Relaxed structures from a DFT study of Bi on Ge's site at the Lomer edge dislocation in Ge (Fd-3m)

They can include metastable forms and reference structures, such as a clean host or a free molecule. Learned potentials proposed many of the starting structures, and made any amorphous part.

The defect in the dipole's cell (BiGe559, charge +1), relaxed in r2SCAN:
560
Lattice="19.962 -20.1924 -2.0262 19.9653 20.1924 1.9898 0 0 16.0607" pbc="T T T"
Ge 20.046 -18.03 -0.018
Ge 22.151 -16.586 -0.021
Ge 18.168 -16.545 -0.018
Ge 20.486 -12.269 -0.019
Ge 24.496 -12.27 -0.024
Ge 16.586 -12.21 -0.014
Ge 12.66 -12.088 -0.013
Ge 10.648 -10.764 -0.011
Ge 14.662 -10.764 -0.014
Ge 18.557 -10.791 -0.016
Ge 22.495 -10.819 -0.022
Ge 26.563 -10.846 -0.026
Ge 8.653 -6.773 -0.009
Ge 12.645 -6.772 -0.012
Ge 16.519 -6.609 -0.014
Ge 20.391 -6.492 -0.02
Ge 24.422 -6.452 -0.024
Ge 28.551 -6.307 -0.027
Ge 32.651 -6.306 -0.032
Ge 10.648 -5.473 -0.01
Ge 6.793 -5.26 -0.009
Ge 14.508 -5.266 -0.012
Ge 18.353 -5.058 -0.017
Ge 22.331 -5.035 -0.021
Ge 26.394 -4.957 -0.025
Ge 34.808 -4.951 -0.033
Ge 30.601 -4.772 -0.029
Ge 9.402 -1.308 -0.01
Ge 11.893 -1.314 -0.011
Ge 5.644 -0.808 -0.006
Ge 15.651 -0.824 -0.016
Ge 19.684 -0.75 -0.018
Ge 1.607 -0.733 -0.006
Ge 23.725 -0.697 -0.021
Ge 37.491 -0.684 -0.037
Ge 27.83 -0.556 -0.025
Ge 33.389 -0.552 -0.032
Ge 20.875 13.848 1.793
Ge 18.731 9.32 1.947
Ge 22.713 9.355 1.946
Ge 19.681 -19.435 1.991
Ge 22.332 -15.153 1.987
Ge 18.353 -15.129 1.99
Ge 20.391 -13.696 1.988
Ge 24.421 -13.735 1.983
Ge 16.516 -13.579 1.993
Ge 10.659 -9.43 1.998
Ge 14.666 -9.425 1.994
Ge 18.559 -9.398 1.992
Ge 22.495 -9.368 1.985
Ge 26.561 -9.343 1.982
Ge 30.589 -9.336 1.979
Ge 8.655 -8.101 2
Ge 12.665 -8.101 1.996
Ge 16.589 -7.979 1.993
Ge 20.485 -7.919 1.989
Ge 24.494 -7.918 1.984
Ge 28.569 -7.825 1.98
Ge 10.646 -4.173 1.998
Ge 6.875 -3.9 2
Ge 14.421 -3.906 1.996
Ge 18.17 -3.642 1.99
Ge 22.152 -3.602 1.986
Ge 26.265 -3.495 1.982
Ge 34.947 -3.49 1.976
Ge 30.605 -3.238 1.979
Ge 8.877 -2.595 1.998
Ge 12.419 -2.601 1.997
Ge 5.207 -2.206 2.003
Ge 16.097 -2.219 1.992
Ge 20.046 -2.156 1.99
Ge 24.066 -2.113 1.987
Ge 37.142 -2.102 1.972
Ge 28.235 -1.971 1.983
Ge 32.975 -1.966 1.976
Ge 8.276 1.976 2.001
Ge 13.011 1.966 1.994
Ge 4.106 2.12 2.005
Ge 17.182 2.107 1.989
Ge 21.206 2.15 1.987
Ge 25.16 2.214 1.984
Ge 36.061 2.226 1.974
Ge 28.841 2.598 1.979
Ge 32.384 2.6 1.98
Ge 10.642 3.24 1.998
Ge 6.303 3.5 2.001
Ge 14.982 3.489 1.993
Ge 19.098 3.593 1.988
Ge 23.084 3.633 1.985
Ge 26.837 3.899 1.981
Ge 34.383 3.909 1.977
Ge 30.611 4.174 1.979
Ge 8.614 7.828 1.999
Ge 12.659 7.822 1.995
Ge 16.724 7.889 1.978
Ge 20.765 7.9 1.989
Ge 24.692 7.952 1.97
Ge 28.604 8.1 1.98
Ge 10.637 9.335 1.997
Ge 14.669 9.339 1.99
Ge 26.6 9.422 1.98
Ge 24.748 13.585 1.972
Ge 16.817 13.739 1.981
Ge 18.881 15.206 1.971
Ge 22.953 15.187 1.964
Ge 20.046 -18.028 3.998
Ge 22.151 -16.586 3.994
Ge 18.168 -16.545 3.998
Ge 20.486 -12.269 3.996
Ge 24.496 -12.269 3.991
Ge 16.586 -12.209 4.001
Ge 12.66 -12.087 4.003
Ge 10.648 -10.764 4.006
Ge 14.662 -10.763 4.002
Ge 18.557 -10.791 3.999
Ge 22.495 -10.819 3.993
Ge 26.563 -10.846 3.989
Ge 8.654 -6.773 4.009
Ge 12.645 -6.772 4.004
Ge 16.519 -6.61 4.001
Ge 20.391 -6.492 3.996
Ge 24.422 -6.452 3.991
Ge 28.551 -6.307 3.988
Ge 32.65 -6.306 3.987
Ge 10.648 -5.473 4.006
Ge 6.793 -5.26 4.008
Ge 14.508 -5.266 4.003
Ge 18.353 -5.058 3.998
Ge 22.331 -5.035 3.995
Ge 26.394 -4.956 3.99
Ge 34.808 -4.951 3.984
Ge 30.6 -4.772 3.987
Ge 9.402 -1.308 4.006
Ge 11.893 -1.313 4.005
Ge 5.644 -0.808 4.013
Ge 15.651 -0.824 3.999
Ge 1.606 -0.733 4.017
Ge 19.684 -0.75 3.997
Ge 23.725 -0.697 3.994
Ge 37.491 -0.684 3.981
Ge 27.83 -0.556 3.991
Ge 33.388 -0.552 3.984
Ge 7.871 0.561 4.009
Ge 13.424 0.554 4.002
Ge 3.764 0.703 4.013
Ge 17.527 0.692 3.998
Ge 21.568 0.744 3.995
Ge 25.601 0.818 3.993
Ge 35.614 0.83 3.981
Ge 29.365 1.31 3.987
Ge 31.856 1.314 3.987
Ge 10.64 4.775 4.005
Ge 14.847 4.949 4.002
Ge 6.433 4.961 4.009
Ge 18.914 5.024 3.997
Ge 22.905 5.047 3.994
Ge 26.754 5.259 3.989
Ge 34.471 5.269 3.985
Ge 30.613 5.475 3.987
Ge 8.589 6.31 4.006
Ge 12.691 6.305 4.004
Ge 16.82 6.44 4.001
Ge 20.86 6.473 3.996
Ge 24.741 6.598 3.991
Ge 28.614 6.771 3.989
Ge 32.608 6.776 3.985
Ge 18.552 10.675 3.999
Ge 22.869 10.665 3.992
Ge 14.639 10.841 4.002
Ge 26.628 10.759 3.991
Ge 24.721 12.228 3.991
Ge 16.686 12.285 4.001
Bi 20.744 12.284 3.995
Ge 12.642 12.369 4.004
Ge 19.105 16.611 3.998
Ge 23.089 16.582 3.995
Ge 21.207 18.058 3.995
Ge 19.682 -19.434 6.006
Ge 22.332 -15.152 6.002
Ge 18.353 -15.128 6.005
Ge 20.391 -13.695 6.003
Ge 24.422 -13.735 5.999
Ge 16.516 -13.578 6.009
Ge 10.648 -9.428 6.013
Ge 14.663 -9.424 6.009
Ge 18.558 -9.398 6.007
Ge 22.496 -9.368 6
Ge 26.565 -9.343 5.997
Ge 30.602 -9.335 5.995
Ge 8.637 -8.103 6.016
Ge 12.658 -8.102 6.011
Ge 16.586 -7.979 6.009
Ge 20.485 -7.919 6.004
Ge 24.496 -7.919 5.999
Ge 28.577 -7.825 5.996
Ge 10.647 -4.173 6.014
Ge 6.875 -3.898 6.017
Ge 14.422 -3.906 6.011
Ge 18.17 -3.642 6.005
Ge 22.152 -3.602 6.002
Ge 26.265 -3.495 5.998
Ge 34.945 -3.489 5.994
Ge 30.604 -3.237 5.995
Ge 8.878 -2.595 6.014
Ge 12.42 -2.601 6.013
Ge 5.213 -2.198 6.027
Ge 16.097 -2.219 6.007
Ge 20.046 -2.156 6.005
Ge 24.067 -2.113 6.002
Ge 37.132 -2.087 5.997
Ge 28.235 -1.97 5.998
Ge 32.973 -1.965 5.992
Ge 8.276 1.976 6.017
Ge 13.012 1.966 6.01
Ge 4.106 2.12 6.022
Ge 17.182 2.107 6.006
Ge 21.206 2.15 6.003
Ge 25.16 2.214 6.001
Ge 36.061 2.226 5.989
Ge 28.841 2.598 5.995
Ge 32.383 2.601 5.995
Ge 10.642 3.24 6.013
Ge 6.303 3.5 6.016
Ge 14.982 3.489 6.011
Ge 19.098 3.593 6.007
Ge 23.084 3.633 6.004
Ge 26.837 3.899 5.998
Ge 34.383 3.91 5.993
Ge 30.61 4.174 5.995
Ge 8.614 7.828 6.014
Ge 12.659 7.822 6.013
Ge 16.724 7.888 6.023
Ge 20.765 7.9 6.002
Ge 24.692 7.952 6.012
Ge 28.604 8.099 5.998
Ge 10.637 9.335 6.013
Ge 14.669 9.339 6.015
Ge 22.712 9.355 6.039
Ge 26.599 9.422 6.002
Ge 24.748 13.586 6.01
Ge 16.817 13.739 6.02
Ge 18.882 15.206 6.025
Ge 22.952 15.186 6.024
Ge 18.731 9.32 6.051
Ge 20.875 13.846 6.199
Ge 20.046 -18.026 8.012
Ge 22.151 -16.584 8.009
Ge 18.168 -16.542 8.013
Ge 20.487 -12.269 8.012
Ge 24.497 -12.269 8.007
Ge 16.585 -12.209 8.016
Ge 12.659 -12.086 8.019
Ge 10.646 -10.764 8.021
Ge 14.661 -10.763 8.017
Ge 18.557 -10.791 8.014
Ge 22.496 -10.819 8.008
Ge 26.565 -10.846 8.005
Ge 8.65 -6.773 8.023
Ge 12.643 -6.772 8.019
Ge 16.518 -6.61 8.016
Ge 20.392 -6.493 8.011
Ge 24.423 -6.452 8.006
Ge 28.554 -6.307 8.003
Ge 32.655 -6.305 8.001
Ge 10.646 -5.474 8.021
Ge 6.789 -5.261 8.024
Ge 14.507 -5.266 8.018
Ge 18.353 -5.058 8.013
Ge 22.331 -5.035 8.009
Ge 26.395 -4.957 8.005
Ge 34.812 -4.953 8
Ge 30.603 -4.773 8.002
Ge 9.403 -1.308 8.021
Ge 11.893 -1.314 8.02
Ge 5.647 -0.805 8.033
Ge 15.651 -0.824 8.015
Ge 19.684 -0.75 8.013
Ge 1.606 -0.732 8.032
Ge 23.725 -0.697 8.01
Ge 37.488 -0.675 8.001
Ge 27.83 -0.556 8.006
Ge 33.388 -0.55 7.999
Ge 7.873 0.563 8.026
Ge 13.424 0.553 8.018
Ge 3.765 0.703 8.029
Ge 17.527 0.691 8.014
Ge 21.568 0.743 8.011
Ge 25.601 0.818 8.009
Ge 35.611 0.836 8
Ge 29.364 1.31 8.003
Ge 31.856 1.315 8.002
Ge 10.64 4.775 8.021
Ge 14.843 4.944 8.022
Ge 6.433 4.962 8.024
Ge 18.917 5.026 8.014
Ge 22.903 5.05 8.012
Ge 26.759 5.253 8.01
Ge 34.471 5.271 7.999
Ge 30.614 5.474 8.003
Ge 8.59 6.31 8.022
Ge 12.69 6.304 8.021
Ge 16.816 6.431 8.03
Ge 20.86 6.482 8.018
Ge 24.747 6.59 8.019
Ge 28.615 6.77 8.006
Ge 32.607 6.777 8
Ge 14.673 10.846 8.02
Ge 18.742 10.824 8.023
Ge 22.709 10.795 8.017
Ge 26.601 10.763 8.008
Ge 24.68 12.213 8.015
Ge 16.741 12.272 8.025
Ge 12.663 12.367 8.02
Ge 19.089 16.627 8.035
Ge 23.105 16.589 8.036
Ge 21.209 18.052 8.014
Ge 20.767 12.259 8.066
Ge 19.682 -19.434 10.018
Ge 22.332 -15.152 10.017
Ge 18.353 -15.127 10.021
Ge 20.391 -13.695 10.019
Ge 24.422 -13.735 10.014
Ge 16.516 -13.578 10.024
Ge 10.647 -9.428 10.028
Ge 14.662 -9.424 10.024
Ge 18.558 -9.398 10.022
Ge 22.497 -9.368 10.016
Ge 26.566 -9.342 10.012
Ge 30.604 -9.334 10.009
Ge 8.634 -8.103 10.03
Ge 12.657 -8.102 10.026
Ge 16.586 -7.979 10.024
Ge 20.485 -7.919 10.019
Ge 24.497 -7.919 10.014
Ge 28.578 -7.826 10.011
Ge 10.646 -4.174 10.028
Ge 6.874 -3.899 10.03
Ge 14.421 -3.907 10.026
Ge 18.17 -3.642 10.02
Ge 22.152 -3.602 10.017
Ge 26.266 -3.496 10.012
Ge 34.948 -3.489 10.006
Ge 30.605 -3.237 10.009
Ge 8.877 -2.595 10.028
Ge 12.419 -2.603 10.027
Ge 5.201 -2.209 10.034
Ge 16.097 -2.22 10.022
Ge 20.046 -2.157 10.02
Ge 24.067 -2.114 10.017
Ge 37.144 -2.101 10.002
Ge 28.236 -1.971 10.013
Ge 32.975 -1.966 10.006
Ge 8.279 1.979 10.032
Ge 13.011 1.965 10.027
Ge 4.106 2.122 10.036
Ge 17.183 2.107 10.021
Ge 21.206 2.15 10.019
Ge 25.159 2.214 10.016
Ge 36.058 2.233 10.004
Ge 28.842 2.596 10.012
Ge 32.384 2.601 10.01
Ge 10.642 3.24 10.029
Ge 6.304 3.501 10.031
Ge 14.98 3.486 10.028
Ge 19.099 3.594 10.023
Ge 23.083 3.634 10.02
Ge 26.839 3.896 10.016
Ge 34.38 3.914 10.008
Ge 30.61 4.174 10.011
Ge 8.617 7.829 10.029
Ge 12.665 7.825 10.027
Ge 16.747 7.915 10.025
Ge 20.767 7.917 10.02
Ge 24.674 7.975 10.016
Ge 28.602 8.101 10.013
Ge 10.641 9.336 10.028
Ge 14.678 9.341 10.027
Ge 18.752 9.362 10.026
Ge 22.698 9.392 10.02
Ge 26.597 9.423 10.015
Ge 24.743 13.589 10.018
Ge 16.825 13.745 10.028
Ge 20.863 13.715 10.045
Ge 22.908 15.143 10.023
Ge 18.915 15.166 10.025
Ge 20.046 -18.028 12.026
Ge 22.151 -16.586 12.024
Ge 18.168 -16.545 12.027
Ge 20.487 -12.269 12.027
Ge 24.497 -12.269 12.022
Ge 16.585 -12.209 12.032
Ge 12.658 -12.086 12.034
Ge 10.645 -10.763 12.035
Ge 14.661 -10.763 12.032
Ge 18.557 -10.791 12.03
Ge 22.496 -10.819 12.023
Ge 26.565 -10.846 12.02
Ge 8.65 -6.772 12.037
Ge 12.643 -6.772 12.034
Ge 16.518 -6.61 12.031
Ge 20.391 -6.492 12.026
Ge 24.423 -6.453 12.021
Ge 28.553 -6.307 12.018
Ge 32.655 -6.306 12.014
Ge 10.646 -5.474 12.035
Ge 6.789 -5.261 12.036
Ge 14.507 -5.266 12.033
Ge 18.353 -5.058 12.028
Ge 22.331 -5.035 12.025
Ge 26.395 -4.957 12.02
Ge 34.812 -4.953 12.012
Ge 30.603 -4.773 12.016
Ge 9.402 -1.308 12.035
Ge 11.893 -1.316 12.035
Ge 5.648 -0.804 12.035
Ge 15.651 -0.825 12.03
Ge 19.684 -0.751 12.028
Ge 1.606 -0.733 12.039
Ge 23.725 -0.698 12.025
Ge 37.488 -0.675 12.002
Ge 27.83 -0.557 12.021
Ge 33.389 -0.551 12.013
Ge 7.874 0.563 12.037
Ge 13.422 0.551 12.032
Ge 3.765 0.703 12.041
Ge 17.527 0.69 12.028
Ge 21.568 0.742 12.025
Ge 25.601 0.817 12.023
Ge 35.611 0.836 12.008
Ge 29.367 1.306 12.017
Ge 31.857 1.314 12.017
Ge 10.642 4.776 12.036
Ge 6.434 4.962 12.039
Ge 14.85 4.953 12.032
Ge 18.918 5.03 12.028
Ge 22.902 5.054 12.025
Ge 26.752 5.261 12.02
Ge 34.47 5.271 12.017
Ge 30.613 5.475 12.018
Ge 8.591 6.31 12.037
Ge 12.693 6.305 12.034
Ge 16.824 6.447 12.031
Ge 20.861 6.486 12.027
Ge 24.739 6.603 12.022
Ge 28.614 6.77 12.02
Ge 32.606 6.777 12.016
Ge 14.68 10.848 12.033
Ge 18.751 10.823 12.029
Ge 22.7 10.794 12.023
Ge 26.597 10.765 12.021
Ge 24.673 12.212 12.022
Ge 16.749 12.272 12.031
Ge 20.766 12.268 12.026
Ge 12.666 12.367 12.034
Ge 19.1 16.605 12.029
Ge 23.09 16.566 12.025
Ge 21.208 18.046 12.025
Ge 19.681 -19.435 14.034
Ge 22.332 -15.153 14.032
Ge 18.353 -15.129 14.036
Ge 20.391 -13.696 14.033
Ge 24.422 -13.735 14.029
Ge 16.516 -13.579 14.039
Ge 10.648 -9.428 14.043
Ge 14.663 -9.424 14.04
Ge 18.558 -9.398 14.037
Ge 22.496 -9.368 14.031
Ge 26.565 -9.343 14.027
Ge 30.602 -9.335 14.024
Ge 8.637 -8.103 14.044
Ge 12.659 -8.102 14.041
Ge 16.586 -7.979 14.039
Ge 20.485 -7.919 14.034
Ge 24.496 -7.919 14.029
Ge 28.577 -7.825 14.025
Ge 10.647 -4.174 14.043
Ge 6.875 -3.898 14.043
Ge 14.422 -3.906 14.041
Ge 18.17 -3.642 14.035
Ge 22.152 -3.602 14.032
Ge 26.265 -3.496 14.028
Ge 34.945 -3.489 14.018
Ge 30.604 -3.237 14.024
Ge 8.878 -2.596 14.043
Ge 12.42 -2.602 14.043
Ge 5.213 -2.197 14.039
Ge 16.097 -2.22 14.037
Ge 20.046 -2.157 14.035
Ge 24.066 -2.114 14.032
Ge 37.132 -2.087 14.007
Ge 28.235 -1.971 14.028
Ge 32.973 -1.966 14.021
Ge 8.276 1.976 14.046
Ge 13.01 1.965 14.038
Ge 4.106 2.12 14.049
Ge 17.182 2.107 14.035
Ge 21.206 2.15 14.031
Ge 25.159 2.214 14.03
Ge 36.061 2.226 14.019
Ge 28.842 2.595 14.023
Ge 32.384 2.6 14.025
Ge 10.642 3.24 14.042
Ge 6.304 3.5 14.046
Ge 14.98 3.486 14.036
Ge 19.099 3.594 14.033
Ge 23.083 3.634 14.031
Ge 26.839 3.895 14.023
Ge 34.383 3.909 14.023
Ge 30.611 4.173 14.025
Ge 8.617 7.829 14.044
Ge 12.665 7.825 14.041
Ge 16.747 7.915 14.037
Ge 20.767 7.916 14.032
Ge 24.674 7.976 14.027
Ge 28.602 8.101 14.027
Ge 10.641 9.336 14.043
Ge 14.678 9.341 14.038
Ge 18.752 9.362 14.032
Ge 22.698 9.392 14.026
Ge 26.597 9.423 14.027
Ge 24.742 13.589 14.024
Ge 16.825 13.746 14.034
Ge 20.863 13.714 14.009
Ge 22.908 15.142 14.027
Ge 18.915 15.166 14.032
Ge 13.423 0.553 16.047
Ge 17.527 0.691 16.042
Ge 21.568 0.743 16.039
Ge 25.601 0.818 16.037
Ge 35.614 0.83 16.027
Ge 29.365 1.31 16.032
Ge 31.856 1.314 16.033
Ge 14.843 4.944 16.042
Ge 18.917 5.026 16.041
Ge 22.903 5.049 16.038
Ge 26.759 5.253 16.03
Ge 34.472 5.269 16.031
Ge 30.614 5.474 16.032
Ge 12.69 6.304 16.047
Ge 16.816 6.432 16.032
Ge 20.86 6.482 16.035
Ge 24.747 6.589 16.023
Ge 28.616 6.769 16.033
Ge 32.608 6.776 16.03
Ge 14.673 10.846 16.045
Ge 18.741 10.824 16.035
Ge 22.709 10.795 16.029
Ge 26.601 10.763 16.034
Ge 24.68 12.213 16.028
Ge 16.74 12.272 16.036
Ge 20.767 12.258 15.987
Ge 12.663 12.367 16.048
Ge 19.088 16.627 16.022
Ge 23.105 16.589 16.014
Ge 21.209 18.052 16.037
Ge 7.871 0.561 16.054
Ge 3.764 0.703 16.057
Ge 10.64 4.774 16.05
Ge 6.433 4.962 16.054
Ge 8.59 6.31 16.052
